Computed values

Task: estimate the HSE06 on r2SCAN+rVV10 geometries result for a free-standing (001) film of 6 cation layers cut from polar orthorhombic (Pca21) ZrO2 (polar axis c, at +3% biaxial strain, bare, faces named by its polarization as cut) (remark: not checked against measurements; the film left that phase as it relaxed, and what it became depends on the search; the k-mesh can miss a band edge).
Answer: surface ionization energy at the positive end of the polarization 8.31 eV, ionization energy of the negative polar surface 8.32 eV, electron affinity (EA) on the face with positive polarisation charge 3.32 eV, electron affinity (negative polarization face) 3.33 eV and calculated Eg (counting any surface states) 4.99 eV

Task: estimate the r2SCAN+rVV10 result for a freestanding HfO₂ membrane with (101) faces and 8 cation layers, derived from the polar oIII polymorph (Pca2_1) (polar axis along c, 1 H₂O adsorbed on each surface and 1 H⁺ transferred from the positive to the negative surface per 36 Å² cell) (remark: the same calculation in HSE06 missed its lab check; sensitive to the arrangement of H; the k-mesh can miss a band edge).
Answer: ionization energy (IE) from the bulk VBM at the face with positive polarization charge 6.37 eV and depth of the bulk valence band maximum below the vacuum level of the negative polar face 6.63 eV

Q: What does one-shot HSE06 on r2SCAN+rVV10 orbitals and geometries give for an unsupported 3-cation-layer Hf₀.₅Zr₀.₅O₂ (011) slab cleaved from the centrosymmetric orthorhombic Pbcn phase (4.9 x 5.7 x 5.2 Å reference cell for hkl, interleaved Hf and Zr planes, uncovered surfaces) (remark: this method missed its lab check; it may have no barrier to the lower form; only metastable; the k-mesh can miss a band edge)?
A: The ionisation energy I from bulk Ev at the face with higher E_vac is 7.89 eV and the IE from the bulk valence band edge (lower-E_vac face) is 7.46 eV.